DFT results

At the r²SCAN, against HSE06's band edges level, lithium at an interstitial site (Li$_{\mathrm{i}}$) in wolframite-type magnesium molybdate shows a donor level below the CBM of 0.73 eV and a depth of the deepest CTL from the closest band edge of 0.73 eV.
According to r²SCAN+rVV10, against HSE06's band edges, sulfur at an interstitial site (S$_{\mathrm{i}}$) in PdP$_{4}$F$_{12}$ (I-43m, cubic) has a donor level below the CBM of 5.49 eV, an acceptor CTL w.r.t. VBM of 4.49 eV and a depth of the deepest CTL from the closest band edge of 1.50 eV.
At the r²SCAN, against HSE06's band edges level, V on Zr's site in ZrO2 (Pca21) shows a donor level below the CBM of 3.26 eV, an acceptor CTL w.r.t. VBM of 2.79 eV and a depth of the deepest CTL from the closest band edge of 2.70 eV.
According to r²SCAN, against HSE06's band edges, cobalt at an interstitial site (Co$_{\mathrm{i}}$) in CuGaOS (P2$_{1}$/c, monoclinic) has a donor level below the CBM of 0.25 eV and a depth of the deepest CTL from the closest band edge of 0.25 eV.
At the r²SCAN, against HSE06's band edges level, gold at an interstitial site (Au$_{\mathrm{i}}$) in hafnium(IV) oxide (Pca2$_{1}$, orthorhombic) shows a donor level below the CBM of 2.80 eV, an acceptor CTL w.r.t. VBM of 3.28 eV and a depth of the deepest CTL from the closest band edge of 2.80 eV.
At the r²SCAN, against HSE06's band edges level, silver at an interstitial site (Ag$_{\mathrm{i}}$) in ZnHfN$_{2}$ (P3m1, trigonal) shows a donor level below the CBM of 0.39 eV, an acceptor CTL w.r.t. VBM of 2.97 eV and a depth of the deepest CTL from the closest band edge of 0.39 eV.
According to r²SCAN, against HSE06's band edges, phosphorus at an interstitial site (P$_{\mathrm{i}}$) in Ca$_{5}$Ga$_{6}$O$_{14}$ (Cmc2$_{1}$, orthorhombic) has a donor level below the CBM of 1.77 eV, an acceptor CTL w.r.t. VBM of 3.14 eV and a depth of the deepest CTL from the closest band edge of 2.24 eV.
At the r²SCAN, against HSE06's band edges level, chromium on the silicon site (Cr$_{\mathrm{Si}}$) in 4H-carborundum shows a donor level below the CBM of 2.64 eV, an acceptor CTL w.r.t. VBM of 2.68 eV and a depth of the deepest CTL from the closest band edge of 0.50 eV.
According to r²SCAN, against HSE06's band edges, antimony on the sulfur site (Sb$_{\mathrm{S}}$) in ordered Mg$_{0.75}$Hg$_{0.25}$S (P-43m, cubic) has a donor level below the CBM of 1.58 eV, an acceptor CTL w.r.t. VBM of 1.92 eV, a depth of the deepest CTL from the closest band edge of 1.39 eV, a defect emission peak energy of 1.44 eV and a classical capture barrier of 1.08 eV.
According to r²SCAN, against HSE06's band edges, fluorine at an interstitial site (F$_{\mathrm{i}}$) in Ag$_{2}$AlBS$_{4}$ (I-4, tetragonal) has a donor level below the CBM of 2.56 eV, an acceptor CTL w.r.t. VBM of 0.67 eV and a depth of the deepest CTL from the closest band edge of 0.67 eV.
According to r²SCAN+rVV10, against HSE06's band edges, zinc at an interstitial site (Zn$_{\mathrm{i}}$) in arsenic monosulfide (C2/c, monoclinic) has a donor level below the CBM of 1.40 eV and a depth of the deepest CTL from the closest band edge of 0.96 eV.
At the r²SCAN+rVV10, against HSE06's band edges level, nickel on the tin site (Ni$_{\mathrm{Sn}}$) in Mg$_{2}$Sn$_{2}$AsP$_{3}$ (C2, monoclinic) shows a donor level below the CBM of 1.65 eV, an acceptor CTL w.r.t. VBM of 0.60 eV and a depth of the deepest CTL from the closest band edge of 0.60 eV.
At the r²SCAN, against HSE06's band edges level, interstitial P in TaON (C2/m) shows a donor level below the CBM of 0.55 eV, an acceptor CTL w.r.t. VBM of 2.83 eV and a depth of the deepest CTL from the closest band edge of 1.06 eV.
According to r²SCAN, against HSE06's band edges, cobalt on the gallium site (Co$_{\mathrm{Ga}}$) in gallium mononitride has a donor level below the CBM of 2.50 eV, an acceptor CTL w.r.t. VBM of 1.85 eV and a depth of the deepest CTL from the closest band edge of 1.35 eV.
According to a hydrogen-like model (on r²SCAN's band mass), silver at an interstitial site (Ag$_{\mathrm{i}}$) in Sm$_{3}$Cu$_{3}$Sb$_{4}$ (I-43d, cubic) (remark: a hydrogen-like estimate; 4f levels left out) has a donor level below the CBM of 0.00 eV and a depth of the deepest CTL from the closest band edge of 0.00 eV.
At the r²SCAN, against HSE06's band edges level, chlorine at an interstitial site (Cl$_{\mathrm{i}}$) in bismuth orthoniobate (Pnna, orthorhombic) shows a donor level below the CBM of 2.78 eV, an acceptor CTL w.r.t. VBM of 1.57 eV and a depth of the deepest CTL from the closest band edge of 1.57 eV.
According to r²SCAN, against HSE06's band edges, interstitial H in Cu2HgSiTeS3 (Cm) has a donor level below the CBM of 0.37 eV, a depth of the deepest CTL from the closest band edge of 0.37 eV, an acceptor CTL w.r.t. VBM of 0.84 eV and a formation energy of H_i⁺ at the VBM of 0.80 eV.